First-principles data

r²SCAN+rVV10, quasi-harmonic to first order predicts that Pt2TiO6 [P-31m] has a thermal pressure coefficient at 300 K by r2SCAN of 0.96 MPa/K and a mean Grüneisen parameter at 300 K by r2SCAN of 0.37.